Computed values

We ran binary-encounter-Bethe (BEB) theory on G0W0 levels//ωB97X-D3(BJ) on gaseous RuI(CO)3 (name: tricarbonyliodoruthenium) (remark: not checked against measurements) and found that its total electron ionization cross section at 70 eV is 20.1 Å², its total electron ionization cross section at 100 eV is 19.6 Å², its total electron ionization cross section at 200 eV is 15.8 Å², its total electron ionization cross section at 500 eV is 9.49 Å² and its total electron ionization cross section at 1000 eV is 5.81 Å².
We ran binary-encounter-Bethe (BEB) theory on G0W0 levels//ωB97X-D3(BJ) on gaseous ZnO (name: zinc monoxide) (remark: not checked against measurements; spin-contaminated) and found that its total electron ionization cross section at 70 eV is 4.92 Å², its total electron ionization cross section at 100 eV is 5.02 Å², its total electron ionization cross section at 200 eV is 4.49 Å², its total electron ionization cross section at 500 eV is 3.07 Å² and its total electron ionization cross section at 1000 eV is 2.02 Å².
We ran binary-encounter-Bethe (BEB) theory on Hartree-Fock orbitals with an ωB97M-V threshold on gaseous Ti(CH2Ph)Cl3 (name: (benzyl)trichlorotitanium) (remark: not checked against measurements) and found that its total electron ionization cross section at 70 eV is 26.2 Å², its total electron ionization cross section at 100 eV is 25.5 Å², its total electron ionization cross section at 200 eV is 20.2 Å², its total electron ionization cross section at 500 eV is 11.9 Å² and its total electron ionization cross section at 1000 eV is 7.19 Å².
When gaseous PHBr (name: bromohydridophosphorus) is calculated with binary-encounter-Bethe (BEB) theory on G0W0 levels//ωB97X-D3(BJ) (remark: not checked against measurements), the total electron ionization cross section at 70 eV is 8.51 Å², the total electron ionization cross section at 100 eV is 7.85 Å², the total electron ionization cross section at 200 eV is 5.76 Å², the total electron ionization cross section at 500 eV is 3.18 Å² and the total electron ionization cross section at 1000 eV is 1.88 Å².
We ran binary-encounter-Bethe (BEB) theory on G0W0 levels//ωB97X-D3(BJ) on gaseous TiClBr (name: bromochlorotitanium) (remark: not checked against measurements) and found that its total electron ionization cross section at 70 eV is 11.7 Å², its total electron ionization cross section at 100 eV is 11.1 Å², its total electron ionization cross section at 200 eV is 8.58 Å², its total electron ionization cross section at 500 eV is 4.94 Å² and its total electron ionization cross section at 1000 eV is 2.98 Å².
We ran binary-encounter-Bethe (BEB) theory on G0W0 levels//ωB97X-D3(BJ) on gaseous SnH2(AsH3) (name: (arsine)dihydridotin) (remark: not checked against measurements) and found that its total electron ionization cross section at 70 eV is 11.2 Å², its total electron ionization cross section at 100 eV is 10.1 Å², its total electron ionization cross section at 200 eV is 7.17 Å², its total electron ionization cross section at 500 eV is 3.86 Å² and its total electron ionization cross section at 1000 eV is 2.26 Å².
We ran binary-encounter-Bethe (BEB) theory on G0W0 levels//ωB97X-D3(BJ) on gaseous MoO2Cl(NEt2) (name: chloro(diethylamido)dioxomolybdenum) (remark: not checked against measurements) and found that its total electron ionization cross section at 70 eV is 24.1 Å², its total electron ionization cross section at 100 eV is 23.8 Å², its total electron ionization cross section at 200 eV is 19.4 Å², its total electron ionization cross section at 500 eV is 11.6 Å² and its total electron ionization cross section at 1000 eV is 7.05 Å².
When gaseous HfFCl2 (name: dichlorofluorohafnium) is calculated with binary-encounter-Bethe (BEB) theory on G0W0 levels//ωB97X-D3(BJ) (remark: not checked against measurements), the total electron ionization cross section at 70 eV is 12.0 Å², the total electron ionization cross section at 100 eV is 11.7 Å², the total electron ionization cross section at 200 eV is 9.33 Å², the total electron ionization cross section at 500 eV is 5.52 Å² and the total electron ionization cross section at 1000 eV is 3.36 Å².
When gaseous SnMe3(NSi2H6) (name: (disilylamido)trimethyltin) is calculated with binary-encounter-Bethe (BEB) theory on G0W0 levels//ωB97X-D3(BJ) (remark: not checked against measurements), the total electron ionization cross section at 70 eV is 24.7 Å², the total electron ionization cross section at 100 eV is 23.4 Å², the total electron ionization cross section at 200 eV is 17.8 Å², the total electron ionization cross section at 500 eV is 10.1 Å² and the total electron ionization cross section at 1000 eV is 6.00 Å².
When gaseous Os(OH)4 (name: tetrahydroxoosmium) is calculated with binary-encounter-Bethe (BEB) theory on G0W0 levels//ωB97X-D3(BJ) (remark: not checked against measurements; a ground state's spin is unsure), the total electron ionization cross section at 70 eV is 14.0 Å², the total electron ionization cross section at 100 eV is 14.1 Å², the total electron ionization cross section at 200 eV is 11.9 Å², the total electron ionization cross section at 500 eV is 7.35 Å² and the total electron ionization cross section at 1000 eV is 4.55 Å².
We ran binary-encounter-Bethe (BEB) theory on G0W0 levels//ωB97X-D3(BJ) on gaseous TaCl4(NEt2) (name: tetrachloro(diethylamido)tantalum) (remark: not checked against measurements) and found that its total electron ionization cross section at 70 eV is 32.0 Å², its total electron ionization cross section at 100 eV is 30.9 Å², its total electron ionization cross section at 200 eV is 24.1 Å², its total electron ionization cross section at 500 eV is 13.9 Å² and its total electron ionization cross section at 1000 eV is 8.38 Å².
We ran binary-encounter-Bethe (BEB) theory on G0W0 levels//ωB97X-D3(BJ) on gaseous GaMe2(iBu) (name: isobutyldimethylgallium) (remark: not checked against measurements) and found that its total electron ionization cross section at 70 eV is 21.9 Å², its total electron ionization cross section at 100 eV is 21.2 Å², its total electron ionization cross section at 200 eV is 16.8 Å², its total electron ionization cross section at 500 eV is 10.0 Å² and its total electron ionization cross section at 1000 eV is 6.14 Å².
When gaseous AsOI2 (name: diiodooxoarsenic) is calculated with binary-encounter-Bethe (BEB) theory on G0W0 levels//ωB97X-D3(BJ) (remark: not checked against measurements), the total electron ionization cross section at 70 eV is 15.6 Å², the total electron ionization cross section at 100 eV is 14.5 Å², the total electron ionization cross section at 200 eV is 10.9 Å², the total electron ionization cross section at 500 eV is 6.11 Å² and the total electron ionization cross section at 1000 eV is 3.63 Å².
We ran binary-encounter-Bethe (BEB) theory on G0W0 levels//ωB97X-D3(BJ) on gaseous WS2 (name: tungsten disulfide) (remark: not checked against measurements; a ground state's spin is unsure) and found that its total electron ionization cross section at 70 eV is 14.0 Å², its total electron ionization cross section at 100 eV is 13.0 Å², its total electron ionization cross section at 200 eV is 9.71 Å², its total electron ionization cross section at 500 eV is 5.45 Å² and its total electron ionization cross section at 1000 eV is 3.25 Å².
When gaseous AlMe3(PH3) (name: trimethyl(phosphine)aluminium) is calculated with binary-encounter-Bethe (BEB) theory on G0W0 levels//ωB97X-D3(BJ) (remark: not checked against measurements), the total electron ionization cross section at 70 eV is 18.7 Å², the total electron ionization cross section at 100 eV is 17.6 Å², the total electron ionization cross section at 200 eV is 13.3 Å², the total electron ionization cross section at 500 eV is 7.50 Å² and the total electron ionization cross section at 1000 eV is 4.47 Å².
When gaseous Mo(tBu)Cl5 (name: (tert-butyl)pentachloromolybdenum) is calculated with binary-encounter-Bethe (BEB) theory on G0W0 levels//ωB97X-D3(BJ) (remark: not checked against measurements), the total electron ionization cross section at 70 eV is 34.9 Å², the total electron ionization cross section at 100 eV is 33.5 Å², the total electron ionization cross section at 200 eV is 25.9 Å², the total electron ionization cross section at 500 eV is 14.9 Å² and the total electron ionization cross section at 1000 eV is 8.94 Å².